Calculated properties

## zinc silicon nitride (ZnSiN2) [P3m1], +1.5% shear, axes [11-20] and [1-100]
DFT-PBE results
average distance from each atom to its closest neighbor: 1.792 Å
min. Zn–1NN distance: 1.954 Å
longest Zn bond length in the first coordination shell: 2.118 Å

## TiNa3F8 [Cmcm], at the lattice parameters of Na3ZrF8
DFT-PBE results
average distance from each atom to its closest neighbor: 2.034 Å
average nearest-neighbor distance at the 6-coordinate Ti site: 1.903 Å

## titanium nitride (TiN) [Fm-3m], at the lattice parameters of HfN
DFT-PBEsol results
average distance from each atom to its closest neighbor: 2.251 Å
average nearest-neighbor distance at the 6-coordinate Ti site: 2.251 Å

## cesium lead chloride (CsPbCl3) [Pm-3m], at the lattice parameters of CsHgCl3
DFT-PBE results
average distance from each atom to its closest neighbor: 2.925 Å
average nearest-neighbor distance at the 6-coordinate Pb site: 2.701 Å

## Al3Ga4P7 [R3m], (0001)-plane biaxial strain: +2%, cell clamped out of plane
DFT-PBE results
average distance from each atom to its closest neighbor: 2.400 Å
min. Ga–1NN distance: 2.399 Å
longest Ga bond length in the first coordination shell: 2.424 Å

## Zn4Mg3O7 [Imm2], +1.5% shear, axes [010] and [100]
DFT-PBEsol results
average distance from each atom to its closest neighbor: 1.968 Å
min. Mg–1NN distance: 1.962 Å
longest Mg bond length in the first coordination shell: 1.975 Å

## Pb2CaLi [F-43m], at the lattice parameters of LiCaIn2
DFT-PBEsol results
average distance from each atom to its closest neighbor: 3.105 Å
average nearest-neighbor distance at the 8-coordinate Pb site: 3.105 Å

## ZnCdCl4, atomically thin sheet, both in-plane lattice constants changed by +2.4%
DFT-PBE results
average distance from each atom to its closest neighbor: 2.547 Å
thickness t measured between outermost atomic centres: 2.756 Å
min. Cl–1NN distance: 2.499 Å
longest Cl bond length in the first coordination shell: 2.689 Å

## Al2Cu3Pt3 [R-3m], at the lattice parameters of Ag3Cu3Al2
DFT-PBE results
average distance from each atom to its closest neighbor: 2.554 Å
average distance from the Pt site to its first coordination shell: 2.878 Å

## Ru2SrBaO6 [Imm2], +2.25% shear, axes [001] and [100]
DFT-PBE results
average distance from each atom to its closest neighbor: 2.132 Å
min. O–1NN distance: 1.998 Å
longest O bond length in the first coordination shell: 2.041 Å

## NbTe2, sheet
DFT-PBEsol results
average distance from each atom to its closest neighbor: 2.786 Å
thickness t measured between outermost atomic centres: 3.691 Å
unit cell dimension a: 3.615 Å
average nearest-neighbor distance at the 3-coordinate Te site: 2.786 Å

## AgCoMn2Sb2 [R3m], at the lattice parameters of Mn2CoCuSb2
DFT-PBE results
average distance from each atom to its closest neighbor: 2.473 Å
average nearest-neighbor distance at the 8-coordinate Ag site: 2.661 Å

## SnGe3O8 [Pmmm], (001)-plane biaxial strain: +3%, cell clamped out of plane
DFT-PBE results
average distance from each atom to its closest neighbor: 1.974 Å
min. Ge–1NN distance: 1.942 Å
longest Ge bond length in the first coordination shell: 2.064 Å

## ZrMg2SiO6 [R3], at the lattice parameters of Mg2GeSiO6
DFT-PBE results
average distance from each atom to its closest neighbor: 1.855 Å
average nearest-neighbor distance at the 6-coordinate Zr site: 2.091 Å

## niobium diselenide (NbSe2), atomically thin sheet, ε = +3% along the shortest lattice translation, zero transverse strain
DFT-PBE results
average distance from each atom to its closest neighbor: 2.615 Å
thickness t measured between outermost atomic centres: 3.298 Å
min. Se–1NN distance: 2.615 Å
longest Se bond length in the first coordination shell: 2.627 Å

## AlPtTa6 [Pm-3], at the lattice parameters of Mo6PtAl
DFT-PBEsol results
average distance from each atom to its closest neighbor: 2.539 Å
average nearest-neighbor distance at the 14-coordinate Ta site: 2.871 Å